Calculated properties

O vacancy in the near-interface region of crystalline monoclinic HfO2(001) on amorphous SiO2, d = 1.5 Å from interface 1 into the monoclinic HfO2 layer, site with 3 Hf nearest neighbours / TASK (remark: one site in one model; one charge is only metastable; the same calculation in HSE06 missed its lab check) / (-1/-2) charge transition level above the VBM of monoclinic HfO2 5.74 eV